DFT results

- ZrSi2 (Cmcm), freestanding 3.22-nm-thick (010)-oriented thin film, atomic layers: 21, termination: Si on Zr (both surfaces), as-cut outer layer spacing: 2.14 Å, temperature: 300 K, current direction: [001], projection: atomic spheres: r2SCAN ballistic conductance projected onto layer 1 from the top (Si), normalised to the total 12.2 %, ballistic conductance projected onto layer 2 from the top (Zr), normalised to the total 10.9 %, ballistic conductance projected onto layer 3 from the top (Si), normalised to the total 1.7 %, ballistic conductance projected onto layer 4 from the top (Si), normalised to the total 1.3 %, ballistic conductance projected onto layer 5 from the top (Zr), normalised to the total 5.9 %, ballistic conductance projected onto layer 6 from the top (Si), normalised to the total 2.1 %
- monoclinic HfO2 (P2_1/c), yttrium-carbon pair (Y_Hf–C_O), most stable geometry for each charge state: DD-r²SCAN (remark: not checked against measurements) (+3/+2) defect level above the top of the valence band 2.94 eV, pressure coefficient of ε(+3/+2) − EV -17 meV/GPa, pressure coefficient of the energy separation from the (+3/+2) level up to the CBM 25 meV/GPa
- Pb substituting for Al at the Σ9 (221)[1-10] symmetric tilt grain boundary in fcc Al, one Pb atom per 0.48 nm² of boundary, pulled along its normal at 0 K with the lateral lattice held, 80-site bicrystal 5.6 Å across at its narrowest with boundaries 14 Å apart: r2SCAN (remark: not checked against measurements; a rearranged structure's, as it gave way in part first, so it may depend much on the loading steps; usually a few % past an instability) highest normal stress reached in ideal tensile deformation 5.5 GPa
- the reaction CH3* → CH2* + H* on Ir(211) precovered with 8.2 CH3 per nm², 1.09 nm² cell: harmonic transition-state theory on optB88-vdW//rev-vdW-DF2 (remark: the same calculation in rev-vdW-DF2 missed its lab check on clean surfaces' barriers; the barrier may be too high, as the path starts above the reactants' lowest state) log10 of the rate constant of the forward reaction in s⁻¹ at 200 °C 7.2, log10 of the rate constant of the forward reaction in s⁻¹ at 300 °C 8.2, log10 of the rate constant of the forward reaction in s⁻¹ at 400 °C 8.9
- Hf-site Zn near the a-HfO2/a-InGa3Zn2O8 interface, d = 1.7 Å from interface 1 (a-HfO2 side), 6-coordinated by O, EF = EV of a-InGa3Zn2O8, reservoirs hcp Zn and hcp Hf: r2SCAN (remark: one site in one model; not checked against measurements) defect formation energy in charge state 0 8.66 eV
- SnO2 (amorphous), one He atom, at one cell's bottleneck, in a ring of 4 Sn and 4 O atoms, centred 1.56 Å from the nearest atom of the undisturbed glass, closest contacts He to O 1.96 Å and He to O 2.04 Å, at the transition state: r²SCAN+rVV10 (remark: a learned potential made the glass) He Bader charge -0.05 e, largest shift in position of a host atom 0.41 Å, strain energy E_strain of the host glass 0.56 eV
- amorphous SiO2 surface at a coverage of 4.1 OH per nm², O atom (in C4H11O2Si; bonded to C and Si) of the adsorbed product of the step O-Si(nPr)(OMe)2* + H2O → O-Si(nPr)(OH)(OMe)* + MeOH (earlier: Si(nPr)(OMe)3 binds at O-H and loses OMe as MeOH), surface coverage 0.69 nm⁻²: r²SCAN ΔSCF on r²SCAN+rVV10 geometries (remark: not checked against measurements; one small patch, and a learned potential made the glass; the surface is metastable, as it has a lower form; the product may have lower forms) core-level O 1s binding-energy shift (relative to O bonded to C and Si in gaseous Si(nPr)(OMe)3) 0.01 eV
- reaction in water of the OH⁻ anion with the silicon nitride model compound Si(NH2)2F-NHSiH3 to break the Si–N bond, 6 additional explicit H₂O, etchant at 1 mol L⁻¹, associative reaction path: ωB97M-V/SMD//B3LYP-D4 (remark: this method missed its lab check) complexation free energy at 25 °C (reactant complex minus separated reactants) 27.0 kJ/mol, G_rel of the Si–O bond-forming, H-transfer transition state TS1 (25 °C, zero at separated reactants) 44.9 kJ/mol, ΔG for forming the first intermediate, an adduct, from the separate reactants at 25 °C -17.5 kJ/mol, ΔG(separated reactants → TS2) at 25 °C (H transfer) 18.4 kJ/mol, G(INT2, adduct) − G(separated reactants) at 25 °C 13.4 kJ/mol, Gibbs free energy of the product complex relative to the separated reactants at 25 °C -51.6 kJ/mol